DD-r2SCAN predicts that a pair made of substitutional Hf on the Si site and substitutional Mg on the Si site in β-silicon nitride (space group P6₃/m) (total magnetic moment 0 μB for q = 0 and 1 μB for q = -1) (remark: such values missed their lab check) has an Eem for electron capture at q = 0 (vertical, if radiative) of 2.04 eV and a vertical photoionisation energy for hole release from charge state 0 of 4.91 eV. DD-r2SCAN gives F on O's site next to Ti on Hf's site in monoclinic HfO2 (space group P21/c) (on the O site with 3 Hf neighbours at a mean 2.08 Å, net spin 0 μB at charge +1 and 1 μB at charge 0, in a metastable form at charge 0) (remark: such values missed their lab check) an Eem for electron capture at q = +1 (vertical, if radiative) of 1.76 eV and a vertical photoionisation energy for electron release from charge state 0 of 4.04 eV. HSE gives a pair made of a substitutional Te dopant and the C interstitial in silicon-I (total magnetic moment 0 μB for q = +2 and 1 μB for q = +1) (remark: such energies were too low in their lab check) an Eem for electron capture at q = +2 (vertical, if radiative) of 0.48 eV and a vertical photoionisation energy for hole release from charge state +2 of 0.66 eV. DD-r2SCAN predicts that substitutional Pd on the In site in c-indium(III) oxide (In site surrounded by 6 O atoms averaging 2.18 Å away, m_tot(q = +1) = 0 μB, m_tot(q = 0) = 1 μB) (remark: the host also self-traps holes; such values missed their lab check) has a vertical optical emission energy, defect to valence band, charge 0 before capture of 1.31 eV. HISS gives a pair made of substitutional Zn on the Al site and a missing Al atom in w-aluminum nitride (total magnetic moment 3 μB for q = -1 and 2 μB for q = -2) (remark: the spin is unsure; the pair isn't bound at some charges; such values missed their lab check) an Eem for electron capture at q = -1 (vertical, if radiative) of 3.00 eV, a vertical photoionisation energy for electron release from charge state -2 of 4.66 eV, a vertical optical emission energy, defect to valence band, charge -2 before capture of 1.96 eV and a vertical photoionisation energy for hole release from charge state -1 of 3.61 eV. HISS gives a pair made of substitutional S on the C site and a C self-interstitial in 4H-silicon carbide (at the h site of C, total magnetic moment 1 μ_B for q = +1 and 0 μ_B for q = 0, metastable configuration for q = 0) (remark: such values missed their lab check) an Eem for electron capture at q = +1 (vertical, if radiative) of 1.10 eV, a vertical photoionisation energy for electron release from charge state 0 of 2.37 eV, a vertical optical emission energy, defect to valence band, charge 0 before capture of 1.31 eV and a vertical photoionisation energy for hole release from charge state +1 of 2.58 eV. r²SCAN predicts that substitutional Ta on the Hf site in ordered Hf₀.₅Zr₀.₅O₂ (space group Pc) (total magnetic moment 0 μB for q = -3 and 1 μB for q = -4) (remark: one charge would lose its carrier to a band; the host also self-traps holes; such energies were too low in their lab check) has a vertical optical emission energy, defect to valence band, charge -4 before capture of 3.53 eV. r²SCAN gives substitutional Ag on the Al site in sapphire (aluminum oxide) (total magnetic moment 1 μB for q = +1 and 2 μB for q = 0) (remark: such energies were too low in their lab check) an Eem for electron capture at q = +1 (vertical, if radiative) of 5.23 eV, a vertical photoionisation energy for electron release from charge state 0 of 7.06 eV, a vertical optical emission energy, defect to valence band, charge 0 before capture of 0.09 eV and a vertical photoionisation energy for hole release from charge state +1 of 1.92 eV. HSE gives substitutional Re on the Ga site in 3C-gallium(III) phosphide (total magnetic moment 0 μB for q = 0 and 1 μB for q = -1) (remark: such energies were too low in their lab check) an Eem for electron capture at q = 0 (vertical, if radiative) of 0.29 eV, a vertical photoionisation energy for electron release from charge state -1 of 0.63 eV, a vertical optical emission energy, defect to valence band, charge -1 before capture of 1.63 eV and a vertical photoionisation energy for hole release from charge state 0 of 1.97 eV. HSE predicts that substitutional Sb on the Y site in cubic yttria (space group Ia3̄) (Y site surrounded by 6 O atoms averaging 2.28 Å away, m_tot(q = +1) = 1 μB, m_tot(q = 0) = 0 μB) (remark: one charge is never the lowest (negative U); such energies were too low in their lab check) has an Eem for electron capture at q = +1 (vertical, if radiative) of 1.59 eV and a vertical photoionisation energy for electron release from charge state 0 of 4.39 eV. DD-r2SCAN gives a pair made of substitutional Al on the Si site and substitutional Sn on the Si site in low quartz (silicon dioxide) (total magnetic moment 1 μB for q = 0 and 0 μB for q = -1) (remark: the pair isn't bound at some charges; such values missed their lab check) an Eem for electron capture at q = 0 (vertical, if radiative) of 5.71 eV, a vertical photoionisation energy for electron release from charge state -1 of 8.72 eV, a vertical optical emission energy, defect to valence band, charge -1 before capture of 1.86 eV and a vertical photoionisation energy for hole release from charge state 0 of 4.87 eV. DD-r2SCAN gives substitutional Sb on the Zn site in sphalerite zinc telluride (total magnetic moment 1 μB for q = 0 and 0 μB for q = -1) (remark: such values missed their lab check) an Eem for electron capture at q = 0 (vertical, if radiative) of 0.26 eV, a vertical photoionisation energy for electron release from charge state -1 of 1.50 eV, a vertical optical emission energy, defect to valence band, charge -1 before capture of 0.99 eV and a vertical photoionisation energy for hole release from charge state 0 of 2.23 eV. DD-r2SCAN predicts that substitutional Fe on the Ga site in CuAu-I ordered In₀.₅Ga₀.₅As (space group P4̄m2) (total magnetic moment 5 μB for q = 0 and 4 μB for q = -1) (remark: such values missed their lab check) has an Eem for electron capture at q = 0 (vertical, if radiative) of 0.12 eV, a vertical photoionisation energy for electron release from charge state -1 of 0.28 eV, a vertical optical emission energy, defect to valence band, charge -1 before capture of 0.37 eV and a vertical photoionisation energy for hole release from charge state 0 of 0.53 eV. HISS predicts that interstitial H in Cu2O (space group Pn-3m) (net spin 0 μB at charge +1 and 1 μB at charge 0, in a metastable form at charge +1) (remark: such values missed their lab check) has an Eem for electron capture at q = +1 (vertical, if radiative) of 2.17 eV, a vertical photoionisation energy for electron release from charge state 0 of 2.47 eV, a vertical optical emission energy, defect to valence band, charge 0 before capture of 0.38 eV and a vertical photoionisation energy for hole release from charge state +1 of 0.69 eV. HSE gives a missing S atom in tungstenite (tungsten disulphide) (space group P6₃/mmc) (total magnetic moment 0 μB for q = 0 and 1 μB for q = -1) (remark: such energies were too low in their lab check) an Eem for electron capture at q = 0 (vertical, if radiative) of 0.34 eV, a vertical photoionisation energy for electron release from charge state -1 of 0.54 eV, a vertical optical emission energy, defect to valence band, charge -1 before capture of 0.97 eV and a vertical photoionisation energy for hole release from charge state 0 of 1.18 eV. HISS gives a N antisite on the O site in disilicon dinitride oxide (space group Cmc2₁) (total magnetic moment 1 μB for q = 0 and 0 μB for q = -1) (remark: such values missed their lab check) an Eem for electron capture at q = 0 (vertical, if radiative) of 3.58 eV, a vertical photoionisation energy for electron release from charge state -1 of 5.91 eV, a vertical optical emission energy, defect to valence band, charge -1 before capture of 1.52 eV and a vertical photoionisation energy for hole release from charge state 0 of 3.85 eV. HSE predicts that a pair made of substitutional N on the O site and a missing O atom in β-gallium(III) oxide (space group C2/m) (4-fold Ga-coordinated O site (mean distance 2.01 Å) and 4-fold Ga-coordinated O site (mean distance 2.01 Å), total magnetic moment 1 μB for q = +2 and 0 μB for q = +1, metastable configuration for q = +2) (remark: such energies were too low in their lab check) has an Eem for electron capture at q = +2 (vertical, if radiative) of 1.58 eV. DD-r2SCAN gives a pair made of substitutional O on the N site and a missing N atom in wurtzite gallium(III) nitride (space group P6₃mc) (overall spin moment 0 μB when the defect charge is +2, 1 μB when it is +1, metastable arrangement when it is +2) (remark: the pair isn't bound at some charges; such values missed their lab check) an Eem for electron capture at q = +2 (vertical, if radiative) of 0.30 eV, a vertical photoionisation energy for electron release from charge state +1 of 1.85 eV, a vertical optical emission energy, defect to valence band, charge +1 before capture of 1.84 eV and a vertical photoionisation energy for hole release from charge state +2 of 3.39 eV. DD-r2SCAN gives Ga on Zn's site next to a vacancy of Zn in InGaZnO4 (space group P2/m) (with its cations ordered, net spin 1 μB at charge 0 and 0 μB at charge -1) (remark: one charge is never the lowest (negative U); such values missed their lab check) an Eem for electron capture at q = 0 (vertical, if radiative) of 1.35 eV, a vertical photoionisation energy for electron release from charge state -1 of 3.66 eV, a vertical optical emission energy, defect to valence band, charge -1 before capture of 0.42 eV and a vertical photoionisation energy for hole release from charge state 0 of 2.73 eV. DD-r2SCAN gives a missing B atom in hexagonal boron nitride (overall spin moment 1 μB when the defect charge is -2, 0 μB when it is -3, metastable arrangement when it is -2) (remark: an unsure charge correction; such values missed their lab check) an Eem for electron capture at q = -2 (vertical, if radiative) of 1.05 eV, a vertical photoionisation energy for electron release from charge state -3 of 3.29 eV, a vertical optical emission energy, defect to valence band, charge -3 before capture of 3.45 eV and a vertical photoionisation energy for hole release from charge state -2 of 5.69 eV. r²SCAN gives substitutional As on the Zr site in m-zirconium dioxide (total magnetic moment 1 μB for q = 0 and 0 μB for q = -1) (remark: one charge is never the lowest (negative U); such energies were too low in their lab check) an Eem for electron capture at q = 0 (vertical, if radiative) of 1.89 eV and a vertical photoionisation energy for electron release from charge state -1 of 3.78 eV. r²SCAN gives substitutional Rh on the Ti site in rutile titania (space group P4₂/mnm) (total magnetic moment 3 μB for q = +2 and 2 μB for q = +1) (remark: depends on the cell's size; such energies were too low in their lab check) an Eem for electron capture at q = +2 (vertical, if radiative) of 1.52 eV. DD-r2SCAN predicts that Nb on Cd's site in zinc-blende CdTe (space group F-43m) (net spin 1 μB at charge +2 and 2 μB at charge +1) (remark: such values missed their lab check) has an Eem for electron capture at q = +2 (vertical, if radiative) of 1.37 eV and a vertical photoionisation energy for hole release from charge state +2 of 0.43 eV. HISS gives a substitutional Re dopant in diamond (carbon) (total magnetic moment 1 μB for q = 0 and 0 μB for q = -1) (remark: such values missed their lab check) an Eem for electron capture at q = 0 (vertical, if radiative) of 2.26 eV, a vertical photoionisation energy for electron release from charge state -1 of 2.32 eV, a vertical optical emission energy, defect to valence band, charge -1 before capture of 3.70 eV and a vertical photoionisation energy for hole release from charge state 0 of 3.76 eV.